We ran r2SCAN meta-GGA on V3Ni12Al intermetallic [#123] and found that its V 3d orbital occupancy per atom is 3.9, its band center ε_3d − EF of occupied V states is -2.91 eV, its Ni 3d orbital occupancy per atom is 8.8, its band center ε_3d − EF of occupied Ni states is -2.46 eV, its Al 3p orbital occupancy per atom is 2.5 and its band center ε_3p − EF of occupied Al states is -4.52 eV.